When the recoil ejection of F from the surface of initially bare Cu(111), then modified (added F: 9.1 per nm²) (kick along the outward normal to the F atom, which has 3 F-Cu bonds to the surface and is outermost, 0.66 nm² cell at 0 K, one trajectory after a recoil of 4.12 eV) is calculated with r²SCAN molecular dynamics, the magnetization integrated over the atomic spheres of the F at 8.55 fs is 0.00 μ_B, the magnetization integrated over the atomic spheres of the F at 19.05 fs is 0.00 μ_B, the magnetization integrated over the atomic spheres of the F at 33.12 fs is 0.44 μ_B, the magnetization integrated over the atomic spheres of the F at 47.94 fs is 0.52 μ_B and the magnetization integrated over the atomic spheres of the F at 67.54 fs is 0.60 μ_B.